Calculated properties

crystal & space group & system & theory & result \\
\hline
Al$_3$RhIr$_2$ & Cmmm & +2% biaxial strain parallel to (001) & MACE-MPA-0 (machine-learned potential) & strain energy 11.42 meV per atom; average in-plane normal stress (+ tensile, − compressive) 6.666 GPa \\
BaLaS2F & P4/nmm & +1% biaxial strain in the (100) plane & r2SCAN meta-GGA & strain energy 1.573 meV per atom; average in-plane normal stress (+ tensile, − compressive) 0.965 GPa \\
LaCO$_3$F & P$\bar{6}$2m & [0001]–[11$\bar{2}$0] shear strain: +3.6% & OFR2 & strain energy 1.853 meV per atom; shear stress 1.374 GPa \\
CdN$_6$ & C2 & +2.4% [100] uniaxial strain & r2SCAN meta-GGA & strain energy 0.707 meV per atom; stress along the uniaxial loading direction (positive for tension) 0.654 GPa \\
GeSi3 & P-4m2 & +1.5% biaxial strain in the (001) plane & optPBE-vdW & strain energy 4.420 meV per atom; average in-plane normal stress (+ tensile, − compressive) 2.200 GPa \\
hawleyite (cadmium sulfide) & - & -0.75% [111] uniaxial strain & DFT (PBEsol) & strain energy 0.307 meV per atom; stress along the uniaxial loading direction (positive for tension) -0.510 GPa \\
CdZn$_3$Be$_2$Se$_2$Te$_4$ & C2 & +2% [100] uniaxial strain & DFT (PBEsol) & strain energy 1.543 meV per atom; stress along the uniaxial loading direction (positive for tension) 1.015 GPa \\
BSi$_2$As & I$\bar{4}$2d & ε$_{biax}$ = +1% in the (100) plane, all other strains zero & MACE-MPA-0 (machine-learned potential) & strain energy 1.723 meV per atom; average in-plane normal stress (+ tensile, − compressive) 1.667 GPa \\